Computed values

C54 TiGe2 in Fddd / DFT (PBEsol) / net magnetic moment μ 0.00 μ_B/atom
SmKS2 in R-3m / hybrid DFT (HSE06) (remark: 4f moments left out) / net magnetic moment μ 0.00 μ_B/atom
BiAl2As in I-42d / r²SCAN+rVV10 / net magnetic moment μ 0.00 μ_B/atom
CaTi2SnO6 in Pmn21 / DFT (r2SCAN) / net magnetic moment μ 0.00 μ_B/atom
Ru2CaP2 in I4/mmm / r²SCAN+rVV10 / net magnetic moment μ 0.00 μ_B/atom
LiCa3RuO6 in R-3c / DFT (r2SCAN) / net magnetic moment μ 0.00 μ_B/atom
perovskite NdRhO3 in Pnma / DFT (r2SCAN) (remark: 4f moments left out) / net magnetic moment μ 0.00 μ_B/atom
Rb2Sc4O7 in P-31m / DFT (r2SCAN) / net magnetic moment μ 0.00 μ_B/atom